Computed values

At the HSE06 level, Ge on Zr's site next to Mg on Zr's site in monoclinic ZrO2 in P21/c (charge -1, spin 1/2, about C1 symmetry, nucleus: Zr with 7 O at 2.01 to 2.33 Å, 2.16 Å from the atom with the most spin) (remark: this charge is never the stable one; the isotropic part lacks core polarization) shows an axial ⁹¹Zr hyperfine coupling b (A∥ = a + 2b) of -0.62 MHz.